Calculated properties

Task: estimate the DD-RSH-CAM result for Ti on Bi's site in BiSbTe3 (space group P2/m) (an ordered alloy).
Answer: distance between Ti and its nearest neighbor Te in the 0 charge state 2.86 Å, off-centre displacement of the Ti atom at charge 0 0.25 Å, distance between Ti and its nearest neighbor Te in the -1 charge state 2.94 Å and off-centre displacement of the Ti atom at charge -1 0.19 Å